Computed values

When a substitutional carbon dopant (C_Ge) in Ge (neutral charge state) is calculated with HSE, the on-site force constant of C (in any direction) is 12.2 eV/Å².
We ran HSE on the sulfur-vacancy pair (S_Si–V_Si) in Si (charge -1, spin 1/2, about Cs symmetry, nucleus: Si with 4 Si at 2.36 to 2.38 Å, 6.24 Å from the atom with the most spin, mean of 2 alike) (remark: sensitive to the k-mesh; rough, as it's sensitive to the k-mesh; the isotropic part lacks core polarization) and found that its isotropic ²⁹Si hyperfine coupling a is -14.5 MHz and its axial ²⁹Si hyperfine coupling b (A∥ = a + 2b) is -1.92 MHz.
When Ge adsorbed on free-standing single-layer 2H-WSe₂ is calculated with dielectric-dependent range-separated hybrid r2SCAN (remark: such values missed their lab check), the transition level above valence band (+2/+1) is 0.18 eV, the transition level below conduction band (+2/+1) is 2.40 eV, the transition level relative to the vacuum level (+2/+1) is -5.59 eV, the transition level above valence band (+1/0) is 0.84 eV, the transition level below conduction band (+1/0) is 1.73 eV and the transition level relative to the vacuum level (+1/0) is -4.92 eV.
When the reaction RuO(MeCp)* → RuO* + (MeCp)* on Ru(0001) is calculated with optB88-vdW//rev-vdW-DF2 (remark: the same calculation in rev-vdW-DF2 missed its lab check; DFT didn't follow the whole path), the activation barrier from the adsorbed reactant is 1.23 eV.
We ran a collision-limit estimate on ωB97M(2)//PBE0-D3(BJ) on the gas-phase reaction TaF4(NEtMe) → TaF3(NEtMe) + F (remark: not checked against measurements) and found that its log10 of an upper bound on the high-pressure rate constant in s⁻¹ (200 °C) is -47.5, its log10 of an upper bound on the high-pressure rate constant in s⁻¹ (300 °C) is -36.2 and its log10 of an upper bound on the high-pressure rate constant in s⁻¹ (400 °C) is -28.3.
We ran r2SCAN-D4//ωB97X-D3(BJ) on the gas-phase dissociative ionization e⁻ + Ta(NtBu)F3 → TaF3⁺ + NtBu + 2 e⁻ (remark: not checked against measurements) and found that its thermochemical threshold energy at 0 K is 13.90 eV.
We ran r²SCAN on an In atom (bonded to 5 O; to 6 O without the defect; 2.06 Å from the defect) at an O vacancy (charge 0; the missing O was bonded to 2 In and 1 Zn; nearest metals Zn at 1.7 Å, In at 1.7 Å, In at 2.1 Å, In at 3.2 Å and In at 3.4 Å) in amorphous In-Zn mixed oxide with a molar In-to-Zn ratio of 1:1 (remark: such values missed their lab check, which had only other elements; a learned potential made the glass) and found that its quadrupole coupling C_Q of ¹¹⁵In is -254 MHz and its field-gradient asymmetry η is 0.63.
When the reaction Zr(Me2amd)* + F* + H(Me2amd)(g) → Zr(Me2amd)2* + HF(g) (Me2amd = N,N'-dimethylacetamidinate) at a top Zr atom (originally bonded to already come out onto the surface, 6.4 Å from its site, and has 6 F) on fluorinated (1̄11) facet of m-ZrO₂ carrying 18.0 F per square nanometre (with surface reconstruction, 1.33 nm² surface cell) is calculated with RPBE//r2SCAN+rVV10 (remark: not checked against measurements; includes a rearrangement of the surface; the surface has many rebuilt forms, and lower ones may exist; the surface is metastable, as it has a lower form), the reaction energy of the ligand's uptake is 0.69 eV.
When Y-substituted rutile TiO₂ (8-f.u. supercell, 2 Y_Ti, 1 oxygen vacancy) ((101) epilayer commensurately strained on RuO₂, most stable atomic arrangement identified, sp. gr. P1, crystallographic axes of ideal rutile) is calculated with DFT-LDA (remark: the same calculation in r2SCAN+rVV10 missed its lab check; the rutile cell is partly reconstructed; the cell is polar, so this may be a frozen ferroelectric's response; r2SCAN+rVV10 missed a lab check of how strain shifts anatase's soft mode; undoped rutile TiO2 comes out much too soft), the soft-mode frequency along a is 92 cm-1, the soft-mode frequency along b is 290 cm-1, the soft-mode frequency along c is 92 cm-1, the soft-mode share of the ionic permittivity along a is 0.13, the soft-mode share of the ionic permittivity along b is 0.11 and the soft-mode share of the ionic permittivity along c is 0.25.
We ran HSE on tellurium on the oxygen site (Te_O) in monoclinic ZrO₂ (O site with Zr coordination number 4 and average bond distance 2.21 Å, supercell moment 0 μB for charge +6, 1 μB for charge +5) (remark: it has rearranged away from the named sites; one charge is never the lowest (negative U); an unsure charge correction; such energies were too low in their lab check) and found that its vertical emission energy if radiative (electron capture at charge +6) is 1.64 eV.
We ran optB88-vdW//rev-vdW-DF2 on the reaction HMe-amd* → Me-amd* + H* on Si-terminated CoSi2(111) (HMe-amd: N,N'-dimethylacetamidine, Me-amd: N,N'-dimethylacetamidinate) (remark: not checked against measurements) and found that its reaction energy (each species adsorbed separately) is -0.31 eV.
When Zr(NEtMe)4 adsorbed on β-Si3N4(0001) with 6.0 F and 6.0 NH per nm² (adsorbed without dissociation, 0.67/nm²) is calculated with r2SCAN+rVV10, the shortest nonbonded distance from adsorbate H to surface H is 1.98 Å.